DFT results

At the r²SCAN level, LaRh2SnP (lanthanum rhodium tin phosphide) (P4/nmm) shows an average volume per atom of 18.9 A^3/atom.